First-principles data

r2SCAN predicts that AsBeGeP (Cc, no. 9) has a minimum direct band gap in r2SCAN (starting point of the model) of 1.37 eV.